LC-ωPBE-D3(BJ)/SMD//B3LYP-D4 gives the HF-assisted oxidation by H$_2$O$_2$ in water of the Ge-Si bond in a Ge(SiH$_3$)(OH)$_2$-SiH$_3$ cluster representing SiGe (3 extra explicit H2O, preassociated etchant at 1 mol/L, multistep oxidation) (remark: this method missed its lab check; ωB97M-V's barriers for Ge and SiGe are far above those from measured etch rates) a Δ‡G at 25 °C (greatest increase from the reactants or any preceding local minimum) of 96.3 kJ mol⁻¹ and a log10 of the per-bond transition state theory rate in s⁻¹ at 25 °C with 1 M preformed etchant complex of -4.1.